First-principles data

* Ti3Ag2 in I4/mmm: hybrid DFT (HSE06) DOS within ~0.4 eV of E_F 0.759 states/eV per atom
* orthorhombic BaSi6 in Cmcm, B_i^0, 28-atom cell: DFT (PBEsol) (remark: doubtful: it relaxed to a cell whose proportions differ from the given one's by over 8%) DOS within ~0.4 eV of E_F 0.321 states/eV per atom
* tetragonal SiTa2 in I4/mcm, In_Si, 25% In: DFT (PBEsol) DOS within ~0.4 eV of E_F 0.585 states/eV per atom
* rhombohedral Cu6Pd in R-3m: DFT (LDA) DOS within ~0.4 eV of E_F 0.301 states/eV per atom
* tetragonal Ir6TaZr in P4/mmm: HSE12 DOS within ~0.4 eV of E_F 0.295 states/eV per atom
* orthorhombic Ag2AlBa4Zn in Pmm2: GAM DOS within ~0.4 eV of E_F 0.976 states/eV per atom
* rhombohedral Rh2RuSc4Sn in R-3m, In_Sn, 1 in 4: HISS DOS within ~0.4 eV of E_F 0.337 states/eV per atom
* rhombohedral FeTi2V3 in R-3m, Nb_Ti, 25% Nb: HSE12 DOS within ~0.4 eV of E_F 0.372 states/eV per atom